Calculated properties

Crystal, Functional, Shortest interatomic distance to W at the top of the lowest hopping barrier [angstrom], "Transition-state height above the clean surface's topmost atom, for the lowest-barrier hop [angstrom]", Bader charge at the saddle point of the lowest-barrier hop [e], Magnitude of the adatom's Hirshfeld spin moment at the transition state of the lowest-barrier hop [Bohr magnetons]
isolated F adatom on W(211), GGA-PBEsol, 1.90, 1.96, -0.65, 0.00